DFT results

r2SCAN+rVV10 predicts that C2/m CuAl(11-2) on Fm-3m HfO2(110) (remark: this method failed a lab check: work of separation) has a work of interfacial separation of 1.81 J m-2.